HSE06 hybrid DFT gives KH2PO4 [Fdd2] a magnetic moment per atom of 0.00 μ_B/atom.
r2SCAN+U predicts that CaMn2O4 [Fddd] has a magnetic moment per atom of 0.00 μ_B/atom.
r2SCAN meta-GGA gives NiCu2GdO6 [P-1] (remark: the magnetic order is undecided) a magnetic moment per atom of 0.00 μ_B/atom.
r2SCAN meta-GGA gives RhMn2Ge [F-43m] (remark: the magnetic order is undecided) a magnetic moment per atom of 0.08 μ_B/atom.
PBE+U predicts that lambda-manganese dioxide has a magnetic moment per atom of 1.00 μ_B/atom.
HSE06 hybrid DFT predicts that CuLiO [I4/mmm] has a magnetic moment per atom of 0.00 μ_B/atom.
r2SCAN+rVV10 gives MnCd2MgTe4 [Pmn21] a magnetic moment per atom of 0.00 μ_B/atom.
r2SCAN meta-GGA predicts that Ni6Ce6P17 [I-43m] (remark: the magnetic order is undecided) has a magnetic moment per atom of 0.06 μ_B/atom.
r2SCAN+rVV10 gives CdMg2P2 [P3m1] a magnetic moment per atom of 0.00 μ_B/atom.
r2SCAN meta-GGA predicts that Mn2TaSn [Fm-3m] has a magnetic moment per atom of 1.33 μ_B/atom.
DFT (PBE) gives lead sulfide (PbS) [Ima2] a magnetic moment per atom of 0.00 μ_B/atom.
r2SCAN+rVV10 gives HfCdBr6 [P-31c] a magnetic moment per atom of 0.00 μ_B/atom.
DFT (PBE) predicts that Pd2NdO4 [I41/a] (remark: 4f moments left out) has a magnetic moment per atom of 0.04 μ_B/atom.
r2SCAN meta-GGA predicts that BeCs4SeF4 [P3m1] has a magnetic moment per atom of 0.00 μ_B/atom.
r2SCAN meta-GGA predicts that NaIrS2 [P-3m1] has a magnetic moment per atom of 0.00 μ_B/atom.
DFT (PBE) predicts that Al4TiZr2Si3 [Amm2] has a magnetic moment per atom of 0.00 μ_B/atom.